Simulation summary

AlN [P63mc] (wurtzite structure, in uniaxial strain normal to (11-20), lateral lattice held) was studied in HSE06 on r2SCAN geometries (remark: past the first instability in r2SCAN; on a coarse k-mesh that may miss the band edges), where its band gap (at r2SCAN's highest stress) equals 2.90 eV.
Within r2SCAN+rVV10, antipolar orthorhombic (Pbca) Hf0.5Zr0.5O2 with La on 12.5% of the cation sites and Nb on 12.5% of the cation sites (stress-free, one quasi-random Hf12Zr12La4Nb4O64 cell) is found to have an effective coordination number of Nb of 6.4, a mean bond length of Nb of 2.042 Å, an effective coordination number of O of 3.2 and a mean bond length of O of 2.140 Å.